Calculated properties

According to vdW-DF2, the (1 0 1) surface plane of tetragonal Nb<sub>4</sub>WGe<sub>3</sub> (#140) (d<sub>slab</sub> = 11.4 Å) (remark: doubtful: it includes the strain energy of another functional's geometry) has a surface energy of 1.4 J/m². According to BEEF-vdW, the (0 1 0) surface plane of monoclinic Ca<sub>3</sub>Ag<sub>2</sub>Ge<sub>4</sub> (#12) (d<sub>slab</sub> = 6.5 Å) (remark: doubtful: it includes the strain energy of another functional's geometry) has a surface energy of 0.7 J/m². According to DFT (PBEsol), the (100) surface of HfGe2BiO8 (I-4m2) (10.2 Å film) has a surface energy of 0.7 J/m². According to SOGGA, the (1 0 0) surface plane of tetragonal Y<sub>2</sub>Sc<sub>2</sub>Ge<sub>2</sub>N (#139) (d<sub>slab</sub> = 10.6 Å) (remark: doubtful: it includes the strain energy of another functional's geometry) has a surface energy of 1.6 J/m².